crystal & symmetry & system & method & remark & smallest-magnitude principal value of the ¹⁷O hyperfine tensor [MHz] & intermediate-magnitude principal value of the ¹⁷O hyperfine tensor [MHz] & oxygen-17 hyperfine interaction tensor eigenvalue farthest from zero [MHz] & core-polarization contribution to the ¹⁷O isotropic hyperfine coupling constant [MHz] \\
\hline
corundum (aluminum oxide) & - & carbon at the oxygen position neighboring zinc at the aluminum position ($\mathrm{C_{O}}$–$\mathrm{Zn_{Al}}$), charge +2, spin 1/2, about C1 symmetry, nucleus: O with 4 Al at 1.83 to 1.98 Å, 2.53 Å from the atom with the most spin & HSE06 & - & -7.50 & -7.63 & -26.6 & 4.79 \\
polar orthorhombic hafnia & Pca2$_{1}$ & zirconium at the hafnium position neighboring a vacancy on the oxygen sublattice ($\mathrm{Zr_{Hf}}$–$\mathrm{V_{O}}$), charge +1, spin 1/2, on the O site with 3 Hf at a mean 2.10 Å, about C1 symmetry, nucleus: O with 3 Hf at 2.13 to 2.27 Å and 1 Zr at 2.16 Å, 2.16 Å from the atom with the most spin & HSE06 & the electron may be partly the host's own & -11.4 & -11.4 & -17.8 & 1.44 \\
monoclinic zirconium dioxide & P2$_{1}$/c & nitrogen at the oxygen position neighboring a fluorine interstitial defect ($\mathrm{N_{O}}$–$\mathrm{F_{i}}$), charge -1, spin 1/2, on the O site with 3 Zr at a mean 2.09 Å, about C1 symmetry, nucleus: O with 4 Zr at 2.13 to 2.33 Å, 2.67 Å from the atom with the most spin & HSE06 & this charge is never the stable one & -9.28 & -9.43 & -20.9 & 2.80 \\